Simulation summary

compound & space group & system & theory & remark & highest zone-center phonon frequency [cm-1] \\
\hline
CdHOBr & P63mc & +4.5% biaxial strain in the (0001) plane & r2SCAN+D3(BJ) & without LO-TO splitting & 3710 \\